Calculated properties

DFT-PBE gives a neutral oxygen vacancy in Nb3BaO6 (space group Cm) (30-atom simulation cell, with respect to the elemental phases) (remark: doubtful: it includes the strain energy of another functional's geometry) a formation energy of 4.99 eV.
DFT (r2SCAN) predicts that the (11-20) surface of LaY (space group R3m) (7.4 Å film) has an E_surf of 0.93 J/m^2.
PBE+D3(BJ) gives AlInTe3 (0001) (space group R-3) (6.5-Å-thick slab) a conduction band minimum below the vacuum level of 4.71 eV.
PBE+D3(BJ) gives TaWS2Se2 (space group P-6m2) (remark: doubtful: the average over energy may be far from the value at the Fermi level itself, and can even change the other way) a DOS within ~0.4 eV of EF of 0.359 states/eV per atom.
DFT-PBE predicts that MgLi2In (space group I4/mmm) has a volume per atom of 18.9 Å^3/atom.
optB88-vdW gives a chlorine atom occupying a selenium lattice site (site 4 of 6) in Hf4SSe6Te (space group Pm) (1 in every 12 substituted) (remark: doubtful: it includes the strain energy of another functional's geometry) an energy of substitution of -0.51 eV.
DFT-PBEsol gives the (110) surface of Sr (strontium) (space group Im-3m) (9.9-Å-thick slab) an average distance from each atom to its closest neighbor of 3.966 Å, a film thickness measured between the outermost atomic centers of 6.405 Å and a shortest interatomic distance of 3.966 Å.
DFT (LDA) predicts that the (001) surface of MnNi2Ge2 (space group Cmcm) (4.8 Å film) (remark: doubtful) has an E_vac − EF of 5.21 eV.
SevenNet-0 (machine-learned potential) predicts that the (100) surface of Hf2Zr4C3N3 (space group C2/m) (14.7 Å film) has an E_surf of 2.63 J/m^2.
DFT-PBE gives the (110) surface of MgV2O6 (space group C2/m) (9.8 Å film) a conduction band minimum below the vacuum level of 4.93 eV.
DFT-PBEsol predicts that SnSi2O6 (001) (space group C2/c) (5.1-Å-thick slab) (remark: doubtful: it includes the strain energy of another functional's geometry) has an E_surf of 1.59 J/m^2.
DFT (r2SCAN) gives Cs2SiCl3F3 (space group Fmm2) a ⟨dNN⟩ for Cl of 2.262 Å.
DFT (LDA) predicts that hcp palladium (0001) (space group P63/mmc) (11.4-Å-thick slab) has a theoretical energy band gap of 0.00 eV. Experiment gives bulk Pd (Fm-3m) a band gap of 0 eV (a metal, no gap).
DFT-PBE gives Mo2Ta4SiCN4 (space group Imm2) (remark: doubtful: the cell and its end members may not have kept one structure) an E_mix (ref. Ta2MoCN2 and Ta2MoSiN2, both Amm2) of 157.4 meV/atom.
DFT-PBEsol predicts that a neutral titanium vacancy (site 1 of 3) in Ti4CN3 (space group Pmmm) (supercell size: 32 atoms) has a DOS within ~0.4 eV of EF of 0.300 states/eV per atom.
DFT-PBEsol gives N substituting for O (site 3 of 3) in SiO2 (space group Ima2) (6.25% N) a cell length a of 9.955 Å, a unit-cell edge length b of 8.568 Å, a unit-cell parameter c of 5.115 Å, a ⟨d⟩ from the doped site to its 2 NNs of 1.699 Å and an atomic volume change ΔΩ/Ω0 of 0.630 %.
DFT-PBEsol predicts that Ge2STe (010) (space group Cm) (8.0-Å-thick slab) has a conduction band minimum below the vacuum level of 4.11 eV.
hybrid DFT (HSE06) gives Cd5S2SeTe2 (space group Cm) a theoretical largest spacing between adjacent energy levels near the Fermi level of 0.876 eV and a theoretical electronic gap between occupied and empty levels of 0.876 eV.
DFT (r2SCAN) gives Mo3Nb2 (100) (space group C2/m) (6.5-Å-thick slab) an E_vac − EF of 4.00 eV.
PBE+D3 gives the (111) surface of vacancy-ordered double perovskite cesium hexaiodostannate(IV) (20.9-Å-thick slab) a conduction band minimum below the vacuum level of 5.30 eV.
DFT-PBEsol predicts that the (110) surface of HfFeSe (space group F-43m) (10.1 Å film) (remark: doubtful) has a density of states at the Fermi level of 0.362 states/eV per atom.
DFT-PBE predicts that an arsenic atom occupying a germanium lattice site (next to 1 C) in Ge3Si2C (space group Cm) (1 in every 18 substituted) (remark: doubtful: it includes the strain energy of another functional's geometry) has an energy of substitution of 0.49 eV.
DFT-PBEsol gives HfTiV2O8 (space group C222) a DOS within ~0.4 eV of EF of 0.429 states/eV per atom, a DOS spin polarization near EF of 89.34 % and a largest atomic spin magnetic moment of 0.769 μB.
DFT-PBE gives neutral lead on the silicon site in PbSiC2 (space group P-4m2) (32-atom simulation cell, with respect to the elemental phases) a formation energy of 3.04 eV.